First-principles data

NiS2O6F2 (P-3, trigonal) by r²SCAN+U+rVV10 -> single-crystal elastic constant C11 72.2 GPa, single-crystal elastic constant C12 3.5 GPa, single-crystal elastic constant C13 14.8 GPa, single-crystal elastic constant C33 32.3 GPa, single-crystal elastic constant C44 19.1 GPa, single-crystal elastic constant C14 -7.7 GPa
RhGeTe (P21, monoclinic) by r²SCAN shifted to the HSE06 gap -> n (λ = 589 nm, E at 36° to a) 4.77, RI at 589 nm (along b) 4.77, index of refraction at 589 nm for light polarized 11° from the c-axis 4.74
TaPdCu (P-6m2, hexagonal) by DFT-r2SCAN -> NN Pd–Cu separation 2.50 Å, shortest Ta–Ta distance 2.69 Å
C12H10Co2O11S2 (C2/c, monoclinic) by DFT-HSE06 -> calculated lowest direct bandgap 3.48 eV
Ni3PtCu3 (P63/m, hexagonal) by DFT-r2SCAN -> spontaneous magnetization 0.30 T, spin polarization at the Fermi level -59 %
TaFe2Pt8 (C2/m, monoclinic) by DFT-r2SCAN -> heat of formation -0.44 eV atom⁻¹
HfBi2 (I4/mcm, tetragonal) by r²SCAN+rVV10 -> lightness (L*) 81, colour parameter a* -1, CIELAB yellow-blue coordinate b* 2, CIELAB chroma 2
TiNi3Zn2 (P4/mmm, tetragonal) by DFT-r2SCAN -> Ti 3d projected DOS at the Fermi level (states/eV per Ti atom) 0.98, Ni 3d projected DOS at the Fermi level (states/eV per Ni atom) 0.41, Zn 3d projected DOS at the Fermi level (states/eV per Zn atom) 0.007